DFT results

- Mn2TeCl2 in I-4m2: a test of r2SCAN+rVV10's magnetic order (no splitting calculated) HSE06 mean altermagnetic band splitting 0.000 eV
- TaMoO4 in P-421m: a test of r2SCAN+U's magnetic order (no splitting calculated) (remark: not an altermagnet) HSE06 mean altermagnetic band splitting 0.000 eV
- FeHNiO6Te in P21: HSE06 HSE06 mean altermagnetic band splitting 0.071 eV
- TlCoF5 in C2/c: a test of r2SCAN+U's magnetic order (no splitting calculated) HSE06 mean altermagnetic band splitting 0.000 eV
- Fe2O5V in Cc: HSE06 HSE06 mean altermagnetic band splitting 0.049 eV
- vanadium(IV) telluride (VTe2) in Pnnm: a test of r2SCAN+rVV10's magnetic order (no splitting calculated) (remark: not an altermagnet) HSE06 mean altermagnetic band splitting 0.000 eV
- CdNi2O4 in I41/amd: a test of r2SCAN+U's magnetic order (no splitting calculated) (remark: not an altermagnet) HSE06 mean altermagnetic band splitting 0.000 eV
- VO2 in C2/c: a test of r2SCAN+U's magnetic order (no splitting calculated) (remark: not an altermagnet) HSE06 mean altermagnetic band splitting 0.000 eV
- BiCrO4 in I41md: a test of r2SCAN+U's magnetic order (no splitting calculated) HSE06 mean altermagnetic band splitting 0.000 eV
- Y4MnFe2GaO12 in P21/c: HSE06 HSE06 mean altermagnetic band splitting 0.055 eV
- O6RuTi2 in P21/c: HSE06 HSE06 mean altermagnetic band splitting 0.082 eV
- F6MnSc in C2/c: a test of r2SCAN+U's magnetic order (no splitting calculated) (remark: not an altermagnet) HSE06 mean altermagnetic band splitting 0.000 eV